hexagonal HfN(11$\bar{2}$0) surface [P6$_3$mc] (3.5 Å thick) was studied in PBE (remark: doubtful), where its vacuum work function equals 3.55 eV. When HfN (Fm-3m) is measured, the work function is 3.7 eV.